Simulation summary

Q: What does HSE06//r2SCAN+rVV10 give for a slab of Si0.5Ge0.5(100)-(2×1) with each dimer atom's dangling bond saturated by one H and a further 3.3 O atoms adsorbed per nm² (1.23 nm² supercell) (remark: a rebuilt layer, which a real surface needn't reach; one random arrangement of the alloy; r2SCAN+rVV10 missed its lab check on level shifts)?
A: The ΔE_vac vs. the unmodified surface (referenced to the potential deep in the slab) is 0.08 eV.

Q: What does rev-vdW-DF2//r2SCAN+rVV10 give for originally adsorbate-free Si(100) with buckled dimer rows in p(2×2) order, with 8.5 H nm⁻² added by adsorption (1.18 nm² supercell) (remark: a rebuilt layer, which a real surface needn't reach; r2SCAN+rVV10 missed its lab check on level shifts)?
A: The ΔE_vac vs. the unmodified surface (referenced to the potential deep in the slab) is -0.32 eV.

Q: What does r2SCAN+rVV10 give for initially bare amorphous InGaZnO4, after replacing 3.4 O per nm² by 2 Br each (1.16 nm² cell) (remark: a rebuilt layer, which a real surface needn't reach; one patch of a glass that a learned potential made)?
A: The ΔE_vac vs. the unmodified surface (referenced to the potential deep in the slab) is 0.20 eV.

Q: What does RPBE//r2SCAN+rVV10 give for originally adsorbate-free Ge(100) with buckled dimer rows in p(2×2) order, with 12.5 Br nm⁻² added by adsorption (1.28 nm² supercell) (remark: a rebuilt layer, which a real surface needn't reach; r2SCAN+rVV10 missed its lab check on level shifts)?
A: The ΔE_vac vs. the unmodified surface (referenced to the potential deep in the slab) is 1.27 eV.